Simulation summary

Calculations on ZrRh4Al8 in I4/mmm, #139 with PBE yield a calculated electronic band gap of 0.0 eV. With HSE06, we obtain for Cs3V2O5F4 in P1, #1 a calculated electronic band gap of 4.0 eV. Calculations on NaMg2PCl2 in P-3m1, #164 with HSE06 yield a calculated electronic band gap of 3.3 eV. With HSE06, we obtain for SbAsO4 in P2_1/c, #14 a calculated electronic band gap of 4.5 eV. Calculations on Cs2Ni3S4 in P6_3/mmc, #194 with HSE06 yield a calculated electronic band gap of 2.4 eV. Calculations on CrZrF6 in P-1 with r2SCAN+rVV10 yield a calculated electronic band gap of 1.1 eV. With HSE06, we obtain for CrThSe3 in Pnma a calculated electronic band gap of 1.6 eV. With HSE06, we obtain for Tl2LuCl5 in P2_1/m, #11 a calculated electronic band gap of 4.5 eV.